Task: estimate the HSE06 result for Li on Mg's site next to Sc on Mg's site in MgO (Fm-3m) (remark: shallow levels aren't counted).
Answer: highest stable charge state q_max 1 e and most negative stable charge state 0 e

Q: What does r²SCAN give for the (40-1) surface of NiCr2Se4 (C2/m) (ending in Se over Cr, Se and Ni)?
A: The μ_loc (topmost Cr atoms) is 2.84 Bohr magnetons and the μ_loc (topmost Ni atoms) is 1.14 Bohr magnetons.

Q: What does r²SCAN give for an Al–Mg defect pair (Al(Zr)–Mg(Zr)) in m-ZrO2 (remark: the host may rearrange around Al_Zr–Mg_Zr(-1))?
A: The metastable trap level E_t − E_v (−1/−2) is 1.36 eV.

Task: estimate the r²SCAN result for a dilute Mo solute in L10 FePt (P4/mmm) (remark: it replaces Fe).
Answer: enthalpy of dissolution per solute atom at saturation 0.27 eV, solute misfit volume 2.6 Å³ per solute atom and solute magnetic moment -0.9 Bohr magnetons

Q: What does HSE06 give for a Sn substitutional on Bi (Sn(Bi)) in monoclinic Rb3Ac2BiS6 (No. 12)?
A: The trap level E_t − E_v (+1/−1) is 1.58 eV and the trap depth E_c − E_t (+1/−1) is 2.18 eV.

Task: estimate the DD-RSH-CAM result for an As substitutional on Zr (As(Zr)) in orthorhombic ordered Hf0.5Zr0.5O2 (No. 65).
Answer: trap level E_t − E_v (+1/−1) 3.42 eV and trap depth E_c − E_t (+1/−1) 3.02 eV

Q: What does HSE06 give for Mg on Ga's site next to S on P's site in zinc-blende GaP (F-43m)?
A: The net spin moment at charge 0 is 0 Bohr magnetons.

Task: estimate the r2SCAN with HSE06 band edges result for an Er substitutional on Cd (Er(Cd)) in orthorhombic CdBeSe2 (No. 33) (growth conditions giving the lowest defect formation energy) (remark: further charges may be stable).
Answer: defect formation energy at the valence band maximum (q = +1) -0.39 eV and defect formation energy at the valence band maximum (q = -1) 5.33 eV

Q: What does r2SCAN+rVV10 give for the (100) face of orthorhombic PbSnS3 (No. 62) (top layer Pb, then S, from the bulk band edges)?
A: The E_vac − E_VBM is 5.71 eV.

Q: What does r2SCAN+rVV10 give for the (001) surface of Ba2SiTe2Se2 (P21/m) (ending in Ba over Te)?
A: The vertical relaxation of surface barium (negative towards the centre of the slab) is -0.40 angstrom.

Task: estimate the r2SCAN+rVV10 result for a substitutionally disordered alloy of ZnTe0.889Se0.111 (No. 216).
Answer: mixing enthalpy 7.0 meV per atom, regular-solution coefficient of the mixing energy 0.143 eV per shared site, theoretical density 5.68 g/cm3 and (V − V_Vegard)/V_Vegard -0.1 %

Q: What does r²SCAN give for the (011) surface of SrGa2S4 (Cccm) (ending in 2 S over Ga)?
A: The mean of the two principal surface stresses (tension positive) is 0.8 N/m.